formula & system & functional & remark & smallest bond length between F of the adsorbate and Si of the surface [Å] & smallest bond length between F of the adsorbate and Ru of the surface [Å] \\
\hline
atomic F adsorbed on Ru/Si-terminated CsCl-type RuSi(110) precovered with 15.4 F per nm² & 0.97 nm² cell & rev-vdW-DF2 & the surface itself rearranges; the layer rearranges into a lower form than its reference; an adsorbed state may be short-lived; the layer has a lower arrangement that the search missed; the search may have missed a lower arrangement of the layer; may include a further rebuilding of the surface; the layer is metastable & 1.66 & 2.37 \\